Simulation summary

When KFeMo2O8 (space group C2/c) is calculated with r2SCAN+U shifted to the HSE06 gap, the direct optical absorption onset E_onset at 1 μm⁻¹ is 4.04 eV, the computed E_onset − Eg is 0.15 eV, the direct optical absorption onset E_onset at 10 μm⁻¹ is 4.31 eV, the direct absorption coefficient at 589 nm is 0.00 per μm and the photovoltaic efficiency limit of a 0.5 μm film from direct optical transitions is 0.0 %.
When Pb3V4O3F19 (space group Cc) is calculated with r2SCAN+U shifted to the HSE06 gap, the direct optical absorption onset E_onset at 1 μm⁻¹ is 5.17 eV, the computed E_onset − Eg is 1.79 eV, the direct optical absorption onset E_onset at 10 μm⁻¹ is 5.45 eV, the direct absorption coefficient at 589 nm is 0.00 per μm and the photovoltaic efficiency limit of a 0.5 μm film from direct optical transitions is 0.3 %.
When Cs2IBr (space group R-3m) is calculated with r2SCAN shifted to the HSE06 gap + SOC, the direct optical absorption onset E_onset at 1 μm⁻¹ is 4.82 eV, the computed E_onset − Eg is 0.11 eV, the direct optical absorption onset E_onset at 10 μm⁻¹ is 5.46 eV, the direct absorption coefficient at 589 nm is 0.00 per μm and the photovoltaic efficiency limit of a 0.5 μm film from direct optical transitions is 0.0 %.
We ran r2SCAN shifted to the HSE06 gap on RbKReH9 (space group Pnma) and found that its direct optical absorption onset E_onset at 1 μm⁻¹ is 6.33 eV, its computed E_onset − Eg is 0.04 eV, its direct optical absorption onset E_onset at 10 μm⁻¹ is 6.62 eV, its direct absorption coefficient at 589 nm is 0.00 per μm and its photovoltaic efficiency limit of a 0.5 μm film from direct optical transitions is 0.0 %.
We ran r2SCAN+U shifted to the HSE06 gap on ZrVO4 (space group P2/c) and found that its direct optical absorption onset E_onset at 1 μm⁻¹ is 3.05 eV, its computed E_onset − Eg is 0.12 eV, its direct optical absorption onset E_onset at 10 μm⁻¹ is 4.74 eV, its direct absorption coefficient at 589 nm is 0.00 per μm and its photovoltaic efficiency limit of a 0.5 μm film from direct optical transitions is 3.1 %.
When CdFe3(CO3)4 (space group P1) is calculated with r2SCAN+U shifted to the HSE06 gap, the direct optical absorption onset E_onset at 1 μm⁻¹ is 3.77 eV, the computed E_onset − Eg is 0.51 eV, the direct optical absorption onset E_onset at 10 μm⁻¹ is 5.85 eV, the direct absorption coefficient at 589 nm is 0.00 per μm and the photovoltaic efficiency limit of a 0.5 μm film from direct optical transitions is 0.5 %.
We ran r2SCAN+rVV10 shifted to the HSE06 gap on PbCl2-type BaBrCl (space group Pnma) and found that its direct optical absorption onset E_onset at 1 μm⁻¹ is 6.26 eV, its computed E_onset − Eg is 0.65 eV, its direct optical absorption onset E_onset at 10 μm⁻¹ is 6.74 eV, its direct absorption coefficient at 589 nm is 0.00 per μm and its photovoltaic efficiency limit of a 0.5 μm film from direct optical transitions is 0.0 %.
When Cs3Ta2AsS11 (space group P21/c) is calculated with r2SCAN+rVV10 shifted to the HSE06 gap, the direct optical absorption onset E_onset at 1 μm⁻¹ is 2.83 eV, the computed E_onset − Eg is 0.08 eV, the direct optical absorption onset E_onset at 10 μm⁻¹ is 3.15 eV, the direct absorption coefficient at 589 nm is 0.00 per μm and the photovoltaic efficiency limit of a 0.5 μm film from direct optical transitions is 6.4 %.